DFT results

Q: What does PBE0@PBE give for the (001) surface of Al2Si2O7 in C2/c (4.4 Å film)?
A: The calculated band gap E_g is 6.27 eV.

Q: What does GGA-PBEsol give for the ordered Ta0.5Nb0.5N (010) surface in Pmm2 (slab thickness = 10.3 Å)?
A: The calculated band gap E_g is 0.00 eV.